DFT results

Zn4MgGe (F-43m) by r²SCAN → colour CIELAB (L*) 93, colour CIELAB (a*) -1, colour CIELAB (b*) 1, colour CIELAB (C*) 1
ReBa2NaN4 (P21/m) by r²SCAN → elastic constant (C11) 130 GPa, elastic constant (C12) 37.2 GPa, elastic constant (C13) 52.8 GPa, elastic constant (C22) 119 GPa, elastic constant (C23) 39.6 GPa, elastic constant (C33) 70.6 GPa
Ni9TaTi2 (P4/mmm) by r²SCAN → field gradient Vzz (Ti) -0.15 ×10²¹ V/m², field gradient's asymmetry (Ti) 0.00, quadrupole coupling size (Ti) 0.912 MHz, highest NQR line (Ti) 0.195 MHz, field gradient Vzz (Ta) 3.05 ×10²¹ V/m², field gradient's asymmetry (Ta) 0.00
GaPd2Y (P63/mmc) by r²SCAN → colour CIELAB (L*) 75, colour CIELAB (a*) 14, colour CIELAB (b*) 15, colour CIELAB (C*) 21
ZnCuPtNi (F-43m) by r²SCAN → elastic constant (C11) 217 GPa, elastic constant (C12) 182 GPa, elastic constant (C44) 105 GPa
HfCu2KBr8 (P-1) by HSE → calculated least direct gap 0.95 eV, calculated band gap with spin-orbit coupling 0.93 eV
FeMn3N (Pm-3m) by r²SCAN → largest spin moment within a sphere 3.02 μB
VFe2Rh (P4/mmm) by r²SCAN → log moment slope with log volume 1.09, hydrostatic bulk modulus 179 GPa